{"formula": "TaTiO4", "sg": "P-4m2, tetragonal", "xc": "MACE-MPA-0 (machine-learned potential)", "formation energy [eV per atom]": -2.89}
{"formula": "Ga6VNb", "sg": "C2/m, monoclinic", "xc": "PET-MAD-S 1.6 (machine-learned potential)", "formation energy [eV per atom]": -0.28}
{"formula": "AgW", "sg": "Cmmm, orthorhombic", "xc": "PBEsol", "formation energy [eV per atom]": 0.64}
{"formula": "HfZr3N4", "sg": "P4/mmm", "xc": "MACE-MPA-0 (machine-learned potential)", "formation energy [eV per atom]": -1.76}
{"formula": "SnPbAs2", "sg": "R3m, rhombohedral", "xc": "PET-OMAD-S (machine-learned potential)", "remark": "doubtful: it includes the strain energy of another functional's geometry", "formation energy [eV per atom]": 0.06}
{"formula": "zirconium disulfide", "sg": "Fm-3m, cubic", "xc": "WC", "remark": "doubtful: it includes the strain energy of another functional's geometry", "formation energy [eV per atom]": -1.36, "experimental value": "ZrS2 (hexagonal, P-3m1): formation enthalpy = -577.4 kJ/mol (298 K)"}
{"formula": "Hg4PbS5", "sg": "Imm2, orthorhombic", "xc": "PET-OMat-S (machine-learned potential)", "formation energy [eV per atom]": -0.16}
{"formula": "MgCoPb2O4", "sg": "P4/mmm, tetragonal", "xc": "PBE", "remark": "doubtful: it includes the strain energy of another functional's geometry", "formation energy [eV per atom]": -0.98}
{"formula": "silver arsenide", "sg": "P63/mmc, hexagonal", "xc": "AM05", "remark": "doubtful: it includes the strain energy of another functional's geometry", "formation energy [eV per atom]": 0.13}
{"formula": "ordered Ta0.6Nb0.4N", "sg": "Amm2, orthorhombic", "xc": "r2SCAN", "formation energy [eV per atom]": -1.34}
{"formula": "In2AsAlN4", "sg": "I-4, tetragonal", "xc": "MACE-MPA-0 (machine-learned potential)", "formation energy [eV per atom]": -0.06}
{"formula": "Ga4Sb3Bi", "sg": "P-4m2, tetragonal", "xc": "PBE+D3(BJ)", "remark": "doubtful: it includes the strain energy of another functional's geometry", "formation energy [eV per atom]": -0.05}
{"formula": "InAg", "sg": "P4mm, tetragonal", "case": "started as P4mm", "xc": "PBE", "formation energy [eV per atom]": 0.02}
{"formula": "Zn3BeTe4", "sg": "Cc, monoclinic", "xc": "LDA", "remark": "doubtful: it includes the strain energy of another functional's geometry", "formation energy [eV per atom]": -0.34}
{"formula": "Au3AsSe3", "sg": "R3c", "xc": "SCAN", "formation energy [eV per atom]": -0.09}
{"formula": "MoVTaC2", "sg": "R3m, rhombohedral", "xc": "PET-OMat-S (machine-learned potential)", "formation energy [eV per atom]": -0.43}
{"formula": "ordered SrHf0.5Ti0.5O3", "sg": "I4/m, tetragonal", "xc": "PBEsol", "formation energy [eV per atom]": -3.39}
{"formula": "BiMnO3", "sg": "R3", "xc": "r2SCAN", "remark": "not the ground state; doubtful: it includes the strain energy of another functional's geometry", "formation energy [eV per atom]": -1.65}
{"formula": "tin dioxide", "sg": "R32, rhombohedral", "xc": "PBE+D3(BJ)", "formation energy [eV per atom]": -1.13, "experimental value": "SnO2 (tetragonal, P42/mnm): formation enthalpy = -577.63 kJ/mol (298 K)"}
{"formula": "BiInSTe2", "case": "ultrathin sheet", "xc": "PBE", "remark": "doubtful: it includes the strain energy of another functional's geometry", "formation energy [eV per atom]": -0.23}
{"formula": "B2PN", "sg": "P-4m2, tetragonal", "xc": "MACE-MPA-0 (machine-learned potential)", "remark": "doubtful: it relaxed to a cell whose proportions differ from the given one's by over 8%", "formation energy [eV per atom]": -0.31}
{"formula": "Ru2BiNaO6", "sg": "P4/mmm, tetragonal", "xc": "revPBE", "remark": "doubtful: it includes the strain energy of another functional's geometry", "formation energy [eV per atom]": -0.89}
{"formula": "HfSnN2", "sg": "Ima2, orthorhombic", "xc": "PET-OMAD-S (machine-learned potential)", "formation energy [eV per atom]": -0.84}
{"formula": "WReSTe3", "sg": "P3m1", "xc": "optB88-vdW", "formation energy [eV per atom]": -0.04}
{"formula": "NbZrSr2O6", "sg": "P4/mmm, tetragonal", "case": "started as P4/mmm", "xc": "SCAN", "remark": "doubtful: it includes the strain energy of another functional's geometry", "formation energy [eV per atom]": -3.38}
{"formula": "CaCH2S3Cl", "sg": "C2/m, monoclinic", "xc": "BLYP", "remark": "doubtful: it includes the strain energy of another functional's geometry", "formation energy [eV per atom]": -0.71}
{"formula": "WHfSiGe", "sg": "Pmmm, orthorhombic", "xc": "PBE", "formation energy [eV per atom]": -0.06}
{"formula": "FeLiRb2F6", "sg": "P-3m1, trigonal", "xc": "PBE", "formation energy [eV per atom]": -2.63}
{"formula": "ordered MoSe0.25Te1.75", "sg": "Pm, monoclinic", "xc": "PBE+D3(BJ)", "formation energy [eV per atom]": -0.27}
{"formula": "InNiZr2Li", "sg": "Cmmm, orthorhombic", "xc": "SCAN", "remark": "doubtful: it includes the strain energy of another functional's geometry", "formation energy [eV per atom]": -0.30}
{"formula": "VCa2GeO6", "sg": "P4/mmm, tetragonal", "xc": "PBEsol", "formation energy [eV per atom]": -2.58}
{"formula": "MgSc2SnO6", "sg": "Imm2", "xc": "PBE", "remark": "doubtful: it includes the strain energy of another functional's geometry", "formation energy [eV per atom]": -2.58}